Simulation summary

amorphous In-Ga-Zn-O (In:Ga:Zn = 2:2:1), O atom (neighbours In at 2.02 Å (which has 5 O), In at 2.06 Å (5 O), In at 2.32 Å (6 O)), quenched, defect-free, sample ID 3, 1 eV broadening applied, energy calibrant: measured ZnO peak
functional: LAK with a full core hole on r²SCAN geometries
remark: such values missed their lab check; a learned potential made the glass
onset of the O K-edge absorption (where the cross-section reaches 0.25 Mb): 530.79 eV
centroid of the O K-edge absorption (over 528 to 548 eV): 538.14 eV
peak energy of the O K-edge absorption (1st of 2 peaks): 532.3 eV
peak energy of the O K-edge absorption (2nd of 2 peaks): 537.1 eV

the gas-phase dissociative ionization e⁻ + MoCl3(OiPr) → MoCl3 + OiPr⁺ (rearranged) + 2 e⁻
functional: ωB97M-V//ωB97X-D3(BJ)
remark: not checked against measurements
thermochemical threshold energy at 0 K: 8.90 eV

ZrO2 (P42/nmc), Ce on Zr's site
functional: DD-RSH-CAM
remark: not checked against measurements
zero phonon line (hole capture at charge -1): 4.34 eV
relaxation energy (hole capture at charge -1): 1.16 eV
mean phonon energy (hole capture at charge -1): 72 meV
lower bound on the Huang Rhys factor (hole capture at charge -1): 16.0
classical barrier to nonradiative capture (hole capture at charge -1): 2.19 eV
emission peak if radiative (hole capture at charge -1): 3.18 eV

gas-phase EI fragmentation pathway SiFClBrI + e⁻ → SiFClBr + I⁺ + 2e⁻
functional: r²SCAN-D4//ωB97X-D3(BJ)
remark: not checked against measurements
thermochemical threshold energy at 0 K: 13.42 eV

pre-reactive complex in the gas-phase insertion reaction of TiF4 with SiCl2 to give Ti(SiCl2F)F3, in the singlet electronic state
functional: PW6B95-D3(BJ)//ωB97X-D3(BJ)
remark: not checked against measurements
enthalpy at 298 K relative to the separated reactants: -40.6 kJ/mol

amorphous In-Ga-Zn-O (In:Ga:Zn = 2:1:3), H atom (neighbours Zn at 1.71 Å (which has 3 O), Zn at 1.78 Å (4 O), Zn at 2.05 Å (4 O); nearest O at 2.52 and 2.60 Å) at interstitial H (charge 0; as H on metal; nearest metals Zn at 1.7 Å, Zn at 1.8 Å, Zn at 2.1 Å, Zn at 3.5 Å and Ga at 3.5 Å)
functional: r²SCAN
remark: a learned potential made the glass; the structure isn't a minimum in HSE06; this form is never the stable one in HSE06
net s spin on the atom (in its PAW sphere): 0.106 electrons

reaction SiCH3* → CH3* + Si* on Si-terminated C54-TiSi2(111)
functional: r²SCAN+rVV10//rev-vdW-DF2
remark: the same calculation in rev-vdW-DF2 missed its lab check; the surface itself rearranges
activation barrier from the adsorbed reactant: 1.39 eV

HfCl4 on the hydroxylated (001) facet of monoclinic-phase HfO2 bearing 7.6 bridging OH nm⁻², non-dissociative adsorption, θ = 0.95 nm⁻²
functional: rev-vdW-DF2//r²SCAN+rVV10
remark: not checked against measurements; partly dissociated, with a bond stretched by over 18%
adsorption energy (negative if bound): -2.35 eV

(010)-oriented monoclinic HfO2 between two (001)-oriented TiN electrodes, Ti atom (bonded to 1 C at 2.03 Å and 5 N at 2.06 to 2.25 Å; bonded to the added C; in the electrode's outer plane) at C on O's site (2.2 Å into the monoclinic HfO2(010) from the electrode's outer plane) in a stack
functional: r²SCAN ΔSCF
remark: atoms' shifts narrowly missed their lab check; one small model of the interface; the stack has a lower, rebuilt form; includes a wider rearrangement of the stack
core-level Ti 2p3/2 binding energy (from the Fermi level, calibrated to one measured line): 455.40 eV
core-level Ti 2p binding-energy shift (relative to the mean line inside the electrode without the defect): 0.31 eV

amorphous SiO2 with a methylated surface, used as a model of SiOCH, having 2.8 Si-CH3 and 1.4 OH per square nanometer, reaction O-H* + MoOF4 → O-MoOF3* + HF, A = 1.45 nm² per cell
functional: rev-vdW-DF2//r²SCAN+rVV10
remark: not checked against measurements; one patch of a glass that a learned potential made; the slab may have a lower form
reaction energy (from the separated reactants to the adsorbed products): -0.47 eV
reaction energy (from the separated reactants to the separated products): -0.02 eV
desorption energy of the gaseous product: 0.46 eV

reaction ScCl3* + Al* → ScCl2* + AlCl* on Al/Sc-terminated Al3Sc(111) precovered with 16.4 Al per nm², in-plane cell area 1.16 nm²
functional: RPBE//rev-vdW-DF2
remark: the surface itself rearranges; the layer rearranges into a lower form than its reference; an adsorbed state may be short-lived
activation barrier from the separately adsorbed reactants: 0.82 eV

the reaction AlH(CH3)2Cl* → Al(CH3)2Cl* + H* on Al/Co-terminated CoAl(110)
functional: rev-vdW-DF2
remark: the barrier may be too low, as DFT didn't follow the whole path
Al-H distance in the transition state (breaking bond): 3.08 Å
magnitude of the transition state's imaginary frequency (rigid slab): 26 cm-1
net Bader charge on the adsorbate in the transition state: -0.52 e
zero-point correction to the forward barrier: -0.01 eV